NbAsO5 in P4/n, (100) surface, 6.6 Å film by r2SCAN+D3(BJ)-ATM+SOC → conduction band minimum below the vacuum level 5.0 eV
Zn₃Hg₂S₅ (100) in Imm2, No. 44, 7.8 Å slab by GAM → conduction band minimum below the vacuum level 4.1 eV
NdCsS₂ (112̄0) in R3̄m, No. 166, 6.3 Å slab by r2SCAN+SOC → conduction band minimum below the vacuum level 2.7 eV
ZnCaTeO₅ (010) in C2/c, No. 15, 9.2 Å slab by BEEF-vdW → conduction band minimum below the vacuum level 4.7 eV
AlGaP₂ (112̄0) in R3̄m, No. 166, 9.6 Å slab by HSE03 → conduction band minimum below the vacuum level 4.2 eV
CdBeSe₂ (100) in Pmn2₁, No. 31, 7.8 Å slab by DFT-r2SCAN → conduction band minimum below the vacuum level 3.6 eV
Al6PAs5 in C2, (100) surface, 6.0 Å film by DFT (LDA) → conduction band minimum below the vacuum level 5.3 eV
ZnSe in P42/mnm, (100) surface, 10.3 Å film by r2SCAN+D3(BJ) → conduction band minimum below the vacuum level 3.7 eV; vs measured: ZnSe (F-43m): electron affinity = 4.09 eV (approximate value)
GaInN₂, (100) thin film, ~8 Å slab cut parallel to the {11-20} planes of the hexagonal parent structure by HISS → conduction band minimum below the vacuum level 4.0 eV
CuNa₂CsS₂ (100) in I4/mmm, No. 139, 9.9 Å slab by DFT-r2SCAN → conduction band minimum below the vacuum level 1.7 eV
BiCuTlCl₆ (100) in C2, No. 5, 3.5 Å slab by r2SCAN+rVV10 → conduction band minimum below the vacuum level 5.7 eV
In3GaSe3S, Cd substituting for Ga (next to 1 In, 1 S and 2 Se) in a sheet, 1 in 4 by DFT-PBEsol → conduction band minimum below the vacuum level 5.6 eV